Calculated properties

Within rev-vdW-DF2, gaseous Mn(C5H4tBu)2 (from the crystal with space group P21/c, 2 formula units per primitive cell) is found to have a total dipole moment of 0.50 D and a mean Mn-C bond length of 2.109 angstrom.
The Vac_Ga–Vac_As center in GaAs (charge -1, spin 1/2, about Cs symmetry, nucleus: Ga with 3 As at 2.47 Å, with the most spin) was studied in DD-PBE0 on HSE06 geometries (remark: this charge is never the stable one), where its N↑ − N↓ in the atom's Voronoi cell equals 0.393 electrons.
Si-doped monoclinic ZrO₂ (P21/c) with 6.25% of cation sites substituted (Zr₃₀Si₂O₆₄ SQS supercell, one configuration, matched to the polar phase's (001) plane at +2% biaxial strain, own lowest-energy orientation) was studied in r²SCAN+rVV10 (remark: not checked against measurements), where its min(a_pc, b_pc, c_pc) equals 5.124 angstrom, its intermediate pseudocubic lattice parameter equals 5.150 angstrom and its pseudocubic long-axis length equals 5.412 angstrom.
An N atom (in C4H13NSi2; bonded to H and 2 Si, and to Ir of the surface) of reacted SiMe3(NHSiMe3) (split into C4H13NSi2 (on Ir) and 2 × CH3 (on Ir)) on clean (111) surface of iridium (surface concentration Γ = 0.98 nm⁻²) was studied in RPBE ΔSCF on r²SCAN+rVV10 geometries (remark: not checked against measurements; other products may be lower), where its core-level N 1s binding-energy shift (relative to N bonded to H and 2 Si in gaseous SiMe3(NHSiMe3), after adding the adsorbate-free surface's work function) equals 0.37 eV.
Within r²SCAN+rVV10, Zr(NEtMe)4 adsorbed on amorphous Al2O3 with 7.2 F per nm² (coverage 0.45 per nm², intact) (remark: not checked against measurements; one small patch, and a learned potential made the glass; the surface is metastable, as it has a lower form) is found to have an adsorption energy E_ads (negative = exothermic) of -2.77 eV.
Within r²SCAN molecular dynamics, one impact of a neutral 15 eV He atom on bare W(100) slab (θ = 0° from the surface normal, impact parameters b_1 = 1.29 Å and b_2 = 1.64 Å (both top-layer W), T_slab = 0 K, depth = 0 at the topmost host atom, negative above) (remark: one trajectory, not a mean) is found to have a PE gain (t = 17.3 fs) of 10.14 eV, a PE gain (t = 23.1 fs) of 10.52 eV, a PE gain (t = 32.9 fs) of 11.53 eV, a PE gain (t = 42 fs) of 4.34 eV, a PE gain (t = 51 fs) of 1.69 eV and a PE gain (t = 59.3 fs) of 1.77 eV.
An O atom (neighbours Zn at 1.94 Å (which has 4 O), Zn at 1.97 Å (4 O), In at 2.19 Å (5 O), In at 2.32 Å (6 O); 2.53 Å from the defect) at an O vacancy holding two H (charge +1; as two H on metals; the missing O was bonded to 1 In, 1 Ga and 2 Zn; nearest metals In at 1.8 Å, Zn at 2.2 Å, Zn at 2.2 Å, Ga at 2.3 Å and Zn at 3.5 Å) in In-Ga-Zn oxide (amorphous, 2:1:1 metal atomic ratio) was studied in r²SCAN (remark: a learned potential made the glass; the structure isn't a minimum in HSE06; this form is never the stable one in HSE06), where its integrated s spin density within the atom's PAW sphere equals 0.004 electrons and its p-orbital spin population in the atom's PAW sphere equals 0.126 electrons.
Within PBE0-D3(BJ)/SMD//B3LYP-D4, the aqueous cleavage of the Si-C bond of Si(OH)3-C≡CH (a cluster model of a low-k film, as made or after a plasma) by HF2⁻ (3 additional explicit water molecules, 1 M etchant, associative mechanism) (remark: this method missed its lab check) is found to have a Gibbs free energy of the product complex relative to the separated reactants at 25 °C of -56.0 kJ/mol.
Within LDA, antipolar Pbca-ZrO₂ with 12.5% of the host cations replaced by lutetium and 3.12% of the oxygen sites left vacant to compensate (fully relaxed, single Zr₂₈Lu₄O₆₂ SQS) (remark: not checked against measurements) is found to have a relative energy (polar Pca2_1 phase = 0) of -10.0 meV per formula unit.
Within transition-state theory on ωB97M-V//r²SCAN+rVV10, the reaction C2H3O2* + NH3 → AcOH + NH2* at a full inhibitor layer of acetic acid (bound by AcOH + OH* → C2H3O2* + H2O; 0.7 per nm²) on methylated amorphous SiO2 (a model of SiOCH), with 2.8 Si-CH3 and 1.4 OH per nm² (1.45 nm² cell, gas at 10 Pa) (remark: r2SCAN+rVV10 missed its lab check on layers' densities and losses; one patch of a glass that a learned potential made; the slab may have a lower form) is found to have a log10 of the net rate per site in s⁻¹ at 150 °C, ignoring competing reactions of -5.1, a log10 of the net rate per site in s⁻¹ at 250 °C, ignoring competing reactions of -4.1, a log10 of the net rate per site in s⁻¹ at 350 °C, ignoring competing reactions of -3.4 and a log10 of the net rate per site in s⁻¹ at 450 °C, ignoring competing reactions of -2.9.
Within r²SCAN, a Zn atom (bonded to 4 O; to 5 O without the defect; 2.49 Å from the defect) at an O vacancy (charge 0; the missing O was bonded to 2 In, 1 Ga and 1 Zn; nearest metals Ga at 2.0 Å, Zn at 2.5 Å, In at 2.6 Å, In at 2.9 Å and Zn at 3.3 Å) in underdense amorphous InGaZnO₄ of density 4.75 g/cm³ (remark: not checked against measurements; a learned potential made the glass; with the core hole its sign may differ) is found to have an initial-state Zn 1s binding energy relative to the average for zinc in the defect-free film of 0.50 eV and a change in the atom's initial-state Zn 1s binding energy on introducing the defect of 0.44 eV.
Within PBEsol (partly with r²SCAN force constants) + T-matrix and Boltzmann transport, a substitutional copper impurity at the boron site in c-BN (defect charge -2, conc. 1E20 cm-3, temp. 300 K, relaxation-time approx., w/o free-carrier scattering) (remark: the same calculation in r2SCAN missed its lab check on dopants that give free carriers; the defect's scattering is probably a little low; from a small supercell, whose images affect the defect strongly) is found to have a phonon frequency at 50% cumulative lattice thermal conductivity of 10 THz and a phonon mean free path Λ corresponding to a normalized cumulative thermal conductivity of 50% of 110 nm.
Within LAK on r²SCAN geometries, an O atom (bonded to 1 In, 1 Ga and 2 Zn; 3.42 Å from the defect) at interstitial H (charge +1; as a hydroxyl; nearest metals Zn at 2.3 Å, Ga at 2.4 Å, Ga at 2.7 Å, Zn at 2.8 Å and Zn at 3.2 Å) in In-Ga-Zn oxide (amorphous, 1:1:4 metal atomic ratio) (remark: such values missed their lab check; a learned potential made the glass; includes a lasting rearrangement of the glass) is found to have a C_Q(¹⁷O) of -1.96 MHz.
The Vac_Ga–F_N center in GaN (charge +2, spin 3/2, about Cs symmetry, nucleus: Ga with 4 N at 1.93 to 1.94 Å, 1.93 Å from the atom with the most spin, mean of 2 alike, the lower in isotropic coupling's size of 2 such) was studied in r²SCAN on HSE06 geometries (remark: a state with opposed spins is lower; the ground state is unsure), where its nuclear quadrupole coupling constant (NQCC) of gallium-69 equals 11.1 MHz and its N↑ − N↓ in the atom's Voronoi cell equals -0.006 electrons.
Within r²SCAN+rVV10, Ti(0001) with adsorbed SiH₄ and no other surface species or termination layer (coverage 0.84 per nm², reacted: split into SiH (on Ti) and 3 × H (on Ti), 3 Si-H bonds opened) (remark: the slab's magnetism is unchecked; the slab's magnetism is probably much exaggerated) is found to have a dispersion component of the adsorption energy from the nonlocal correlation functional of -0.25 eV.
an isolated pair of neutral K and Sr atoms (lowest electronic state found, relative to the separate atoms) was studied in scalar-relativistic LDA (remark: not checked against measurements), where its pair interaction energy at an interatomic distance of 2 Å equals 5.529 eV, its pair interaction energy at an interatomic distance of 2.2 Å equals 3.336 eV, its pair interaction energy at an interatomic distance of 2.4 Å equals 2.166 eV, its pair interaction energy at an interatomic distance of 2.6 Å equals 1.486 eV, its pair interaction energy at an interatomic distance of 2.8 Å equals 1.048 eV and its pair interaction energy at an interatomic distance of 3 Å equals 0.647 eV.
Within r²SCAN-D4//ωB97X-D3(BJ), the gas-phase dissociative electron attachment e⁻ + Sb(OEt)2 → Sb(OEt)⁻ + OEt (remark: not checked against measurements; a structure keeps a stray imaginary mode) is found to have an E_th (thermochemical, 0 K) of 1.56 eV.
Within r²SCAN, the Mn_Al defect in theta-CuAl₂ (space group I4/mcm) (remark: not checked against measurements) is found to have a relaxation volume ΔV_rel of -1.2 Å³, a solute local moment of 3.8 μ_B, a defect-induced magnetic moment change ΔM of 3.8 μ_B, a dE_f/dε for biaxial strain in the (001) plane, tension positive of -9 meV/% and a formation energy change per unit tensile strain under [100] uniaxial stress of -3 meV/%.
the gas-phase electron-impact dissociative ionization e + CrO₂F₂ → CrO₂F⁺ + F + 2e was studied in B2GP-PLYP-D3(BJ)//ωB97X-D3(BJ) (remark: not checked against measurements), where its E_th (thermochemical, 0 K) equals 14.99 eV.
Within r²SCAN, Al (space group Fm3̄m) (tensile loading in the [221] direction, uniaxial stress state) is found to have a volume change at 1% tensile strain of 0.4 %, a volume change at 2.5% tensile strain of 1.1 %, a volume change at 5% tensile strain of 2.4 %, a volume change at 7.5% tensile strain of 3.6 %, a volume change at 10% tensile strain of 4.6 % and a volume change at 12.5% tensile strain of 5.4 %.
Within r²SCAN with HSE06 band edges, the Hᵢ defect in cubic Sc₂O₃ (space group Ia3̄) (at the chemical-potential limit giving the lowest formation energy, Δμ(H) = -0.71 eV (elemental reference)) (remark: a lower state may be missing; not checked against measurements) is found to have a defect formation energy of the +1 charge state for E_F at the valence band edge of -1.90 eV, a defect formation energy of the -1 charge state for E_F at the valence band edge of 5.35 eV and an E_form (E_F at midgap) of 0.95 eV.
Within DD-PBE0 on HSE06 geometries, the Vac_Ge–F_O center in rutile GeO₂ (charge -2, spin 1/2, about Cs symmetry, nucleus: Ge with 6 O at 1.75 to 1.98 Å, 4.32 Å from the atom with the most spin) is found to have a ⁷³Ge quadrupolar coupling constant of 25.2 MHz and a N↑ − N↓ in the atom's Voronoi cell of -0.001 electrons.
Within transition-state theory on rev-vdW-DF2//r²SCAN+rVV10, the reaction [C4H9S]* + Ru(cymene)(chd) → [C4H9S]Ru(cymene)* + chd (Ru(cymene)(chd) = (1,3-cyclohexadiene)(p-cymene)ruthenium) at a full inhibitor layer of butanethiol (bound by BuSH → C4H9S* + ½ H2; 5.7 per nm²) on bare Ru(0001) (1.57 nm² cell, gas at 10 Pa) (remark: not checked against measurements; from a constrained structure, not a true saddle; the final products' energy is unknown; with estimated vibrations) is found to have a log10 of the net rate per site in s⁻¹ at 150 °C, ignoring competing reactions of -93.5, a log10 of the net rate per site in s⁻¹ at 250 °C, ignoring competing reactions of -76.2 and a log10 of the net rate per site in s⁻¹ at 350 °C, ignoring competing reactions of -64.4.
Within r²SCAN+rVV10//rev-vdW-DF2, Al(N(CH3)2)3Cl adsorbed on Al-terminated RuAl(100) (remark: the same calculation in rev-vdW-DF2 missed its lab check) is found to have a reaction energy of formation from solid aluminum and the gases CH₄, NH₃, HCl and H₂ of 0.44 eV.